Simulation summary

bare (100)-oriented germanium surface with asymmetric dimers in a primitive (2×2) pattern, Cl atom (bonded to Ge of the surface; one of 2 alike) of reacted GeCl4 (split into Cl2Ge (on Ge) and 2 × Cl (on Ge)), surface coverage 0.78 nm⁻²; r2SCAN+rVV10 (remark: other products may be lower); chlorine–germanium bond distance to the surface 2.21 Å; height h above the top non-H atom of the adsorbate-free slab 1.5 Å
0.25 ML O(fcc)/Ir(111)-(2×2), Cl atom (bonded to Ge; 2.1 Å above the adsorbate-free surface's top heavy atom; one of 2 alike) of intact adsorbed GeCl4, surface coverage 0.98 nm⁻²; r2SCAN+rVV10 (remark: at best metastable, as a reacted form is lower); d(Cl–Ge) 2.17 Å